Calculations on Fe replacing Al in Ca2LaAlN in P2/m (substituted fraction x = 1/6) with r2SCAN+rVV10 yield a density of states within about 0.4 eV of the Fermi energy of 0.644 states/eV per atom, a spin polarisation in the vicinity of the Fermi level of -6.57 %, a total spin moment per cell of 0.476 μ_B and a maximum site-projected spin moment of 2.826 μ_B.

With GGA-PBEsol, we obtain for Cr3Co5 in Cmmm a bulk elastic modulus of 279 GPa.

Calculations on neutral antisite Ge on the Ag sublattice in Y2AgGe2 in P4/mbm (calculated in a cell of 30 atoms) with r²SCAN yield a density of states within about 0.4 eV of the Fermi energy of 0.368 states/eV per atom.

With HSE, we obtain for TaTi4Tl3 in Cmmm a theoretical bandgap energy of 0.00 eV.

Calculations on Bi replacing Sn in Al2SnWO8 in Cm (substituted fraction x = 1/4) with HSE yield a theoretical widest DOS gap near the Fermi level EF of 1.523 eV, a theoretical HOMO-LUMO gap of 1.229 eV, a total spin moment per cell of 1 μ_B and a maximum site-projected spin moment of 0.182 μ_B.

Calculations on NaAl11N12 in R3 (far configuration) with r²SCAN (remark: doubtful: the cell, or its vacuum, may be too small for this result) yield a total spin moment per cell of 2 μ_B and a pair interaction energy (negative = attractive) of -1.342 eV.

With r²SCAN, we obtain for the neutral Ge vacancy (next to 1 Ge and 3 Si) in SiGe in Amm2 (+1.5% biaxial (10-10) strain, 32-atom supercell, Ge-rich conditions) (remark: doubtful: it includes the strain energy of another functional's geometry) a formation enthalpy of 3.06 eV.

Calculations on a Sr2NiH5(100) slab in I4mm (7.8-Å-thick slab) with r²SCAN yield a work function φ of 2.30 eV.